Computed values

DD-r2SCAN predicts that C at the O position neighboring an O vacancy defect in monoclinic hafnium(IV) oxide (4-fold Hf-coordinated O site (mean distance 2.20 Å) and 3-fold Hf-coordinated O site (mean distance 2.08 Å), total magnetic moment 0 μB for q = 0 and 1 μB for q = -1) (remark: the host also self-traps holes; such values missed their lab check) has a full width at half maximum of the emission band at 0 K for hole capture at charge -1 of 0.50 eV.